r2SCAN with HSE06 band edges gives a Cu dopant on an Al site in InAl3P4 in P-43m (an ordered alloy, in the growth that favours it most, with chemical potentials relative to the elements of -0.08 eV for Cu and -1.28 eV for Al) (remark: not converged with the cell's size; not checked against measurements) a formation energy at the VBM for charge state +1 of 1.76 eV.
ωB97X-D3(BJ) gives the transition state of the gas-phase ligand exchange MoCp2Cl2 + SiH3N(CH3)2 → Mo(N(CH3)2)Cp2Cl + SiH3Cl (singlet path, step 1 of 2) a separation of the silicon and chlorine atoms between which the reaction forms a bond of 2.84 angstrom and a silicon-chlorine bond order from Mayer analysis for the bond that the reaction forms of 0.22.